{"compound": "NiAl", "space_group": "Pm-3m", "system": "Pd migration by the vacancy mechanism, on Ni's site, paired with a vacancy of Ni", "method": "RPBE on r²SCAN geometries", "remark": "not checked against measurements", "impurity–vacancy binding energy (positive if attractive) [eV]": 0.02}
{"compound": "CuAl2", "space_group": "I4/mcm", "system": "Fe migration by the vacancy mechanism, on Al's site, paired with a vacancy of Al", "method": "optB86b-vdW on r²SCAN geometries", "remark": "not checked against measurements", "impurity–vacancy binding energy (positive if attractive) [eV]": 0.07}
{"compound": "RuAl", "space_group": "Pm-3m, no. 221", "system": "Ni diffusion via vacancies, substituting for Ru, as a complex with a vacant Ru site", "method": "RPBE on r²SCAN geometries", "remark": "not checked against measurements", "impurity–vacancy binding energy (positive if attractive) [eV]": 0.10}
{"compound": "ZrN", "space_group": "Fm-3m", "system": "W migration by the vacancy mechanism, on Zr's site, paired with a vacancy of Zr", "method": "PBEsol on r²SCAN geometries", "remark": "not checked against measurements", "impurity–vacancy binding energy (positive if attractive) [eV]": 0.23}
{"compound": "NiSi", "space_group": "Pnma", "system": "Ag migration by the vacancy mechanism, on Si's site, paired with a vacancy of Si, axes b < a < c", "method": "optB86b-vdW on r²SCAN geometries", "remark": "not checked against measurements", "impurity–vacancy binding energy (positive if attractive) [eV]": -0.06}
{"compound": "CoSi2", "space_group": "Fm-3m, no. 225", "system": "Ru diffusion via vacancies, substituting for Co, as a complex with a vacant Co site", "method": "optB86b-vdW on r²SCAN geometries", "remark": "not checked against measurements", "impurity–vacancy binding energy (positive if attractive) [eV]": 0.13}
{"compound": "TaN", "space_group": "P-6m2, no. 187", "system": "Mo diffusion via vacancies, substituting for Ta, as a complex with a vacant Ta site", "method": "PBEsol on r²SCAN geometries", "remark": "not checked against measurements", "impurity–vacancy binding energy (positive if attractive) [eV]": 0.18}
{"compound": "WSi2", "space_group": "I4/mmm, no. 139", "system": "Pt diffusion via vacancies, substituting for W, as a complex with a vacant W site", "method": "RPBE on r²SCAN geometries", "remark": "not checked against measurements; may not be converged with the cell's size", "impurity–vacancy binding energy (positive if attractive) [eV]": 0.41}